DFT results

ωB97M-V//r²SCAN+rVV10 run on OH-terminated amorphous SiO2 (4.1 OH nm⁻²), reaction O-H* + Hf(OiPr)4 → O-Hf(OiPr)3* + iPrOH (Hf(OiPr)4 = tetraisopropoxohafnium), 1.45 nm² cell (remark: r2SCAN+rVV10 missed its lab check on barriers; a lower path may exist; one patch of a glass that a learned potential made; the slab has a lower form) finished: barrier height measured from the adsorbed state = 0.38 eV, apparent activation energy relative to the separated reactants = -1.26 eV
HSE06-D3(BJ)//r²SCAN+rVV10 run on otherwise Cl-terminated Si(001)-(2×1), reaction CH3* + H* → CH4(g) (recombinative desorption) at the two atoms of one dimer (Si-CH3 and Si-H), 2.36 nm² cell (remark: r2SCAN+rVV10 missed its lab check on barriers; the reference surface relaxed to a lower form) finished: activation energy = 2.81 eV, reverse energy barrier from the product state before desorption = 0.94 eV